α-cristobalite SiO₂(101) with a single-silanol density of 4.9 nm⁻², band of the Si-O stretch of OH bonded to Si (mixed with the bend of OH bonded to Si; motion of the slab's own bonds; 6 modes per cell) at the reacting site before the step O-H* + SiMe3(NEt2) → O-SiMe2(NEt2)* + CH4, 1.6 nm² cell; DFT (PBEsol) (remark: not checked against measurements; rough, from few k-points); infrared intensity (per cell, summed over both in-plane directions): 740 km/mol
the reaction Co(CO)3* → Co(CO)2* + CO* on Al/Co-terminated CoAl(110); harmonic transition-state theory on rev-vdW-DF2 (remark: this method missed its lab check on barriers; a ligand is bound by another atom than usual; an earlier saddle may be higher); log10 of the backward rate constant in s⁻¹ (300 °C, per site at unit coverages): 4.3
rutile SnO₂(110) bearing terminal and bridging OH at 4.7 and 4.7 nm⁻² respectively, F atom (in C2F3O2; bonded to C; one of 3 alike) of the adsorbed product of the step OH* + CF3COOH → O2CCF3* + H2O, coverage 0.78 per nm²; HSE06 ΔSCF on r2SCAN+rVV10 geometries (remark: its lab check passed, but had no case like this; the product may have lower forms); core-level F 1s binding energy (from the vacuum level of the adsorbate-free surface, calibrated to one measured line): 693.10 eV
vacant O site in amorphous In–Zn oxide (In:Zn = 5:1), mean over sites; HSE06 (relaxed in HSE06) + transition-state theory with r2SCAN prefactors (remark: a learned potential made the glass; not checked against measurements; leaves out hops that are too fast for the theory, which lowers the mean); log10 of the lowest-barrier hop's rate per second (charge +2, the vacancy moves, at 250 °C): 7.4; log10 of the lowest-barrier hop's rate per second (charge +2, the vacancy moves, at 400 °C): 8.6
Mn cluster with 5 atoms on a free-standing MoS₂ single layer containing V_S at one in 16 top S sites, unreacted with the surface; DFT (PBEsol) (remark: the same calculation in r2SCAN+rVV10 missed its lab check; rests on an intact structure that is metastable against reacting with the surface; the flat form isn't level); energy of the heaped or upright form less the flat-lying form: -1.32 eV
gas-phase ligand-exchange reaction IrHF₅ + BH₃ → IrH₂F₄ + BH₂F; PW6B95-D3(BJ)//ωB97X-D3(BJ) (remark: not checked against measurements; a species has a lower, rearranged form; strong spin-orbit coupling is left out); reaction enthalpy at 298 K: -291.3 kJ/mol
5-layer stack of InSe in AbbA BccB AbbA CaaC AbbA stacking, sites lettered from the bottom, anions in capitals; DFT (LDA) (remark: not checked against measurements); spacing between the facing atomic planes of layers 1 and 2 (from the bottom): 2.869 Å; spacing between the facing atomic planes of layers 2 and 3 (from the bottom): 2.870 Å; spacing between the facing atomic planes of layers 3 and 4 (from the bottom): 2.872 Å; spacing between the facing atomic planes of layers 4 and 5 (from the bottom): 2.871 Å
wurtzite BeO in P63mc, F on O's site next to a vacancy of O, charge -1; DFT (r2SCAN) (remark: such values missed their lab check, which had only other elements; functionals differ on Be's initial-state shifts); initial-state Be 1s binding-energy shift from the perfect crystal (one atom 4.2 Å from the defect's centre): -0.81 eV
gas-phase reaction In(CH₃)₂F + HF → In(CH₃)F₂ + CH₄; ωB97M-V//ωB97X-D3(BJ); reaction enthalpy at 298 K: -78.6 kJ/mol; Gibbs energy of reaction at 100 °C and 1 bar: -76.7 kJ/mol; Gibbs energy of reaction at 200 °C and 1 bar: -76.2 kJ/mol; Gibbs energy of reaction at 300 °C and 1 bar: -75.5 kJ/mol; Gibbs energy of reaction at 400 °C and 1 bar: -74.7 kJ/mol
V_As near the Al₂O₃/InAs(001) interface (In-terminated InAs), 8.2 Å into the InAs from interface 2, the lower cation-terminated (001) face of InAs against Al2O3, at a site bonded to 4 In; HISS (remark: one site in one model; one charge is only metastable; the same calculation in HSE06 missed its lab check); transition level above valence band of InAs (+2/+1): -0.09 eV; transition level above valence band of InAs (+1/0): 0.94 eV; transition level above valence band of InAs (+1/-1): 0.85 eV; transition level above valence band of InAs (0/-1): 0.76 eV
otherwise H-covered diamond(110), reaction H(g) + F* → HF(g) (abstraction by a radical) at a surface C atom, a neighbouring C bears H, 1.07 nm² cell; transition-state theory on HSE06-D3(BJ)//r2SCAN+rVV10 (remark: r2SCAN+rVV10 missed its lab check on barriers); log10 of the rate of crossing the barrier in s⁻¹ (from the gas at 1 Torr, per free site, 700 °C): 1.2; log10 of the rate of crossing the barrier in s⁻¹ (from the gas at 1 Torr, per free site, 900 °C): 2.0; log10 of the rate of crossing the barrier in s⁻¹ (from the gas at 1 Torr, per free site, 1100 °C): 2.6
gaseous InMe(PH3), name: methyl(phosphine)indium; binary-encounter-Bethe (BEB) theory on G0W0 levels//ωB97X-D3(BJ) (remark: not checked against measurements); total electron-impact ionization cross section at 50 eV: 13.6 Å²; total electron-impact ionization cross section at 70 eV: 13.8 Å²; total electron-impact ionization cross section at 100 eV: 13.0 Å²; total electron-impact ionization cross section at 200 eV: 10.1 Å²; total electron-impact ionization cross section at 500 eV: 5.88 Å²; total electron-impact ionization cross section at 1000 eV: 3.57 Å²
a-AlOF, ligand transfer F* + Ga(CH3)3 → CH3* + GaF(CH3)2, which hands CH3 to a top Al atom (originally bonded to 4 F and 2 O), 1.39 nm² cell; ωB97M-V//r2SCAN+rVV10 (remark: not checked against measurements; one site of one small amorphous model; the ligand ends on another atom; the starting site has a lower form); reaction energy (from the most strongly bound state found to the separated products): 2.51 eV
single Pd adatom at a close-packed step of Nb(110); transition-state theory on RPBE with PBEsol's prefactor (remark: the same calculation in r2SCAN+rVV10 missed its lab check on barriers; the slab's magnetism may be an artefact); rate per path of hopping along the step's foot (25 °C): 300000 s⁻¹; rate per path of hopping along the step's foot (100 °C): 7.2e+06 s⁻¹; rate per path of hopping along the step's foot (250 °C): 2.7e+08 s⁻¹; rate per path of hopping along the step's foot (400 °C): 2e+09 s⁻¹
rhombohedral IGZO in R3m, #160, P incorporated on the Zn sublattice, ordered model, charge +3, no free-carrier scattering, averaged over directions; r2SCAN + T-matrix and Boltzmann transport (remark: this method missed its lab check on dopants that give free carriers; the defect's scattering is probably a little low; the real, disordered material conducts heat much less well); threshold defect concentration (lowering the lattice thermal conductivity at 300 K by 50%): 3.4e+20 cm⁻³
a-InGaO (In:Ga = 1:2), O atom (bonded to 3 Ga at 1.80 to 2.00 Å), defect-free, quenched sample 4; LAK on r2SCAN geometries (remark: such values missed their lab check; a learned potential made the glass); quadrupole coupling C_Q of ¹⁷O: 5.40 MHz
bare Co(0001), ordered monolayer of the alcohol C12H26O (R-OH → RO* + ½ H2, R = dodecyl), 4.76 molecules per nm², 1 per cell; rev-vdW-DF2 (remark: not checked against measurements); reaction energy per molecule (from the uncoated surface and the gas, negative if favourable): -1.73 eV; reaction energy per area (from the uncoated surface and the gas, negative if favourable): -8.3 eV/nm²; work function of the uncoated surface: 5.23 eV
tetragonal AlTiN₂ in I4₁/amd, #141, Be incorporated on the Al sublattice, an ordered alloy; PBEsol on r2SCAN geometries (remark: not checked against measurements); solution energy (against bulk Be and bulk Al): 0.93 eV
β-Si3N4(0001) with 6.0 F and 6.0 NH per nm², surface F atom (bonded to Hf of the adsorbate; accepting 2 H bonds from N; 0.7 Å above the adsorbate-free surface's top heavy atom) beside reacted HfCp2Me2 (split into C11H13FHf (with F from the slab, with no bond to the surface) and CH3 (on Si)), coverage 0.67 per nm²; HSE06 ΔSCF on r2SCAN+rVV10 geometries (remark: its lab check passed, but had no case like this; other products may be lower); core-level F 1s binding energy (from the vacuum level of the adsorbate-free surface, calibrated to one measured line): 689.66 eV
atomic H adsorbed on Ir(211) precovered with 3.7 B per nm², 1.09 nm² cell; rev-vdW-DF2 (remark: this method missed its lab check on clean surfaces); formation energy (against H2(g)): -0.71 eV; change in adsorption energy from the clean surface (positive if weaker): 0.06 eV
solid V(C8H11)2 (C8H11 has SMILES CC1(C)C=C[CH-]C=C1), molecular crystal, space group P21/c, 4 formula units per primitive cell; rev-vdW-DF2; density: 1.300 g/cm³; lattice constant along the unique axis: 8.941 Å
NH₂NH(ads) on Rh(111) at a preadsorbed hfac coverage of 1.3 nm⁻², 1.57 nm² cell, hfac: hexafluoroacetylacetonate; rev-vdW-DF2 (remark: this method missed its lab check on clean surfaces); formation energy (against NH3(g) and H2(g)): 0.12 eV
a-In-Ga-O (In:Ga = 2:1) containing an H_i defect, 180-atom sample no. 5, Fermi level at the conduction band minimum, against ½H2; DD-PBE0 (remark: a learned potential made the glass; not checked against measurements); formation energy at the most stable site (charge -1, as a hydroxyl beside two trapped electrons): 0.12 eV
zinc blende AlN with Be on 16.7% of the cation sites and Sn on 16.7% of the cation sites, stress-free, one quasi-random Al32Be8Sn8N48 cell; DFT (LDA) (remark: the same calculation in HSE06 missed its lab check); calculated band gap (counting any defect levels): 2.35 eV